Simulation summary

Calculations on ScNbS4 [P2] with r²SCAN yield a crystal density of 3.29 g/cc, an energy relative to the most stable decomposition products of 53 meV/atom and an energy of cohesion of 5.19 eV/atom.
In the lab, Li3Pb (Fm-3m) shows a density of 5.06 g/cm³ (β-Li3Bi type, X-ray density, X-ray diffraction). With r²SCAN, we obtain for Li<sub>3</sub>Pb [Fm-3m] a crystal density of 5.12 g/cc, an energy relative to the most stable decomposition products of 1 meV/atom, an energy of cohesion of 2.27 eV/atom and a density of states at the Fermi level of 0.31 per eV per atom.
Calculations on AgTe2 [P-3m1] with r²SCAN+rVV10 yield a crystal density of 7.66 g/cc, an energy relative to the most stable decomposition products of 57 meV/atom, an energy of cohesion of 2.71 eV/atom and a density of states at the Fermi level of 0.47 per eV per atom.
With r²SCAN, we obtain for Li2MgSiS4 [Pnma] a crystal density of 2.25 g/cc and an energy of cohesion of 3.91 eV/atom.
Calculations on LaNi<sub>4</sub>Al [P-6m2] with r²SCAN yield a crystal density of 7.53 g/cc, an energy relative to the most stable decomposition products of 53 meV/atom, an energy of cohesion of 4.72 eV/atom and a density of states at the Fermi level of 0.59 per eV per atom.
Calculations on Li2PdPt [Pnma] with r²SCAN+rVV10 yield a crystal density of 9.72 g/cc, an energy relative to the most stable decomposition products of 2 meV/atom, an energy of cohesion of 3.94 eV/atom and a density of states at the Fermi level of 0.29 per eV per atom.
Calculations on Cs<sub>2</sub>HgS<sub>2</sub> [Ibam] with r²SCAN+rVV10 yield a crystal density of 5.06 g/cc, an energy relative to the most stable decomposition products of 39 meV/atom and an energy of cohesion of 2.70 eV/atom.
Calculations on RbAgZnSb<sub>4</sub> [F222] with r²SCAN+rVV10 yield a crystal density of 5.47 g/cc, an energy relative to the most stable decomposition products of 82 meV/atom, an energy of cohesion of 2.54 eV/atom and a density of states at the Fermi level of 0.20 per eV per atom.
Calculations on LiMgCdIn [F-43m] with r²SCAN yield a crystal density of 5.24 g/cc, an energy of cohesion of 1.90 eV/atom and a density of states at the Fermi level of 0.293 per eV per atom.
With PBE, we obtain for SrCuSi [P6<sub>3</sub>/mmc] a crystal density of 4.33 g/cc, an energy relative to the most stable decomposition products of -15 meV/atom, an energy of cohesion of 3.58 eV/atom and a density of states at the Fermi level of 0.72 per eV per atom.
With PBEsol, we obtain for Ba2Ru2Ge [Immm] a crystal density of 7.62 g/cc and a density of states at the Fermi level of 0.59 per eV per atom.
In the lab, WO3 (P21/c) shows a density of 7.27 g/cm³ and a cohesive energy of 2439.8 kJ/mol (atomisation enthalpy at 298 K). With r²SCAN+rVV10, we obtain for tungsten(VI) oxide (WO<sub>3</sub>) [Cmcm] a crystal density of 6.94 g/cc, an energy relative to the most stable decomposition products of 13 meV/atom and an energy of cohesion of 6.55 eV/atom.